NaMoTl2F6 (space group Fm-3m, No. 225), +2% equibiaxial strain in (111) | r2SCAN+rVV10 | net magnetic moment μ 0.30 Bohr magnetons per atom
Cu2MoBr6 (space group R-3), -2.4% biaxial strain in the (0001) plane | HSEsol | net magnetic moment μ 0.22 Bohr magnetons per atom
TiV3C2 (space group P3m1, No. 156), at the lattice parameters of TiTa3C2 | r²SCAN | net magnetic moment μ 0.18 Bohr magnetons per atom
CoRhIn2O8 (space group P-1, No. 2) | PBEsol+SOC | net magnetic moment μ 0.17 Bohr magnetons per atom